First-principles data

compound & case & method & remark & ground-state q_Bader(O) [e] & Bader charge of O with the core hole (hole charge included) [e] & adsorbate Bader electron gain in the core-hole state (overstates charge transfer) \\
\hline
α-cristobalite SiO2(101) with 4.9 single silanols per nm² & O atom (in C9H23HfN2O; bonded to C and Hf; accepting an H bond from O) of the adsorbed product of the step O-Hf(NEtMe)3* + iPrOH → O-Hf(NEtMe)2(OiPr)* + HNEtMe (earlier: Hf(NEtMe)4 binds at O-H and loses NEtMe as HNEtMe), coverage 0.61 per nm² & r²SCAN on r²SCAN+rVV10 geometries & the product may have lower forms & -1.24 & -0.72 & 0.13 \\